cubic CoY (Pm3̄m, No. 221) was studied in DFT-r2SCAN, where its largest atomic moment equals 1.44 μB, its magnetisation equals 0.00 T, its size of the spin polarisation at Fermi level equals 0.00 % and its lead of parallel spins over the best other order equals -19 meV per magnetic atom. Experimentally, CoY (amorphous) has a saturation moment per atom of 0.3 μB (film, 4.2 K).
trigonal MnCa₂O₃ (P3̄m1, No. 164) was studied in DFT-r2SCAN, where its largest atomic moment equals 4.27 μB, its magnetisation equals 0.00 T and its lead of parallel spins over the best other order equals -13 meV per magnetic atom.
monoclinic FeAsO₃ (C2/m, No. 12) was studied in r2SCANh, where its largest atomic moment equals 3.80 μB, its magnetisation equals 0.00 T and its lead of parallel spins over the best other order equals -25 meV per magnetic atom.
Within r2SCAN+U, triclinic Mo₃TaCs₈O₁₆ (P1̄, No. 2) (remark: the magnetic order is undecided) is found to have a largest atomic moment of 0.62 μB, a magnetisation of 0.02 T and a lead of parallel spins over the best other order of 0.0 meV per magnetic atom.
Sc4Ta2C5 (P-3m1) was studied in DFT-r2SCAN (remark: the magnetic order is undecided), where its largest atomic moment equals 0.24 μB, its magnetisation equals 0.03 T, its size of the spin polarisation at Fermi level equals 36 % and its lead of parallel spins over the best other order equals 0.0 meV per magnetic atom.
Within DFT-r2SCAN, monoclinic CuNb2O6 (P21/c) is found to have a largest atomic moment of 0.69 μB, a magnetisation of 0.00 T and a lead of parallel spins over the best other order of -3 meV per magnetic atom.
trigonal Mn₁₃Si₂I₂₄ (P3̄, No. 147) was studied in r2SCAN+U+rVV10 (remark: the magnetic order is undecided), where its largest atomic moment equals 4.62 μB, its magnetisation equals 0.53 T and its lead of parallel spins over the best other order equals 0.0 meV per magnetic atom.
orthorhombic RuK₄Sb₃F₂₄ (Pmmm, No. 47) was studied in DFT-r2SCAN (remark: the magnetic order is undecided), where its largest atomic moment equals 1.62 μB, its magnetisation equals 0.07 T and its lead of parallel spins over the best other order equals -1 meV per magnetic atom.
Within r2SCAN+rVV10, tetragonal HgCu₂SiO₄ (I4̄2m, No. 121) is found to have a largest atomic moment of 0.17 μB, a magnetisation of 0.05 T, a size of the spin polarisation at Fermi level of 87 % and a lead of parallel spins over the best other order of 4 meV per magnetic atom.
Within r2SCAN+rVV10, Y5ZnSb3 (P63/mcm) is found to have a largest atomic moment of 0.33 μB, a magnetisation of 0.12 T and a size of the spin polarisation at Fermi level of 1 %.
rhombohedral Nb₂₀Sc₄S₄₁ (R3m, No. 160) was studied in r2SCAN+rVV10 (remark: the magnetic order is undecided), where its largest atomic moment equals 0.12 μB, its magnetisation equals 0.02 T and its size of the spin polarisation at Fermi level equals 7 %.
Within DFT-r2SCAN, tetragonal Mn₂LiAs (P4̄m2, No. 115) (remark: the magnetic order is undecided) is found to have a largest atomic moment of 3.88 μB, a magnetisation of 0.73 T and a size of the spin polarisation at Fermi level of 13 %.
Mn3Si2O(PO4)6 (P-31c) was studied in r2SCAN+U, where its largest atomic moment equals 2.61 μB, its magnetisation equals 0.00 T and its lead of parallel spins over the best other order equals -7 meV per magnetic atom.
CaGd2O4 (Fd-3m) was studied in DFT-r2SCAN, where its largest atomic moment equals 6.86 μB, its magnetisation equals 0.00 T and its lead of parallel spins over the best other order equals -4 meV per magnetic atom.
Within r2SCAN+rVV10, hexagonal Nb₆TiSe₁₃ (P6₃/m, No. 176) (remark: the magnetic order is undecided) is found to have a largest atomic moment of 0.30 μB, a magnetisation of 0.00 T, a size of the spin polarisation at Fermi level of 0.00 % and a lead of parallel spins over the best other order of -1 meV per magnetic atom.
orthorhombic MnBa₂O₄ (Pnma, No. 62) was studied in DFT-r2SCAN, where its largest atomic moment equals 2.17 μB, its magnetisation equals 0.00 T and its lead of parallel spins over the best other order equals -8 meV per magnetic atom.